Calculated properties

V_O with added H near the a-Al2O3/a-SiO2 interface, 1.2 Å into the amorphous Al2O3 from interface 1 | DFT (r2SCAN) (remark: one site in one model; one charge is only metastable; the glass itself may hold the carrier; the passivant doesn't stay bonded at the defect; its depth differs with its charge; the same calculation in HSE06 missed its lab check) | +2/+1 trap level above the valence band edge of amorphous Al2O3: -0.20 eV